DFT results

According to r2SCAN, N on O's site near the interface of amorphous Al2O3 on amorphous InGaZnO4 (2.7 Å into the amorphous InGaZnO4 from interface 2) (remark: one site in one model; shallow levels aren't counted; includes a wider rearrangement of the stack) has a stable charge with the Fermi level at the VBM of amorphous InGaZnO4 of 3 e and a stable charge with the Fermi level at the CBM of amorphous InGaZnO4 of -1 e. According to HSE06, a Ga vacancy with added H near the interface of amorphous SiO2 on amorphous InGaZnO4 (model 2) (2.4 Å into the amorphous InGaZnO4 from interface 1) (remark: one site in one model; shallow levels aren't counted; the defect moves or rebonds away from this site; includes a wider rearrangement of the stack) has a stable charge with the Fermi level at the VBM of amorphous InGaZnO4 of 2 e and a stable charge with the Fermi level at the CBM of amorphous InGaZnO4 of -2 e. According to HSE06, O vacancy with added S near the amorphous HfO₂/amorphous InGaZnO₄ interface (0.8 Å into the amorphous InGaZnO4 from interface 1) (remark: one site in one model; shallow levels aren't counted; the passivant doesn't stay bonded at the defect; includes a wider rearrangement of the stack) has a stable charge with the Fermi level at the VBM of amorphous InGaZnO4 of 4 e and a stable charge with the Fermi level at the CBM of amorphous InGaZnO4 of 0.00 e.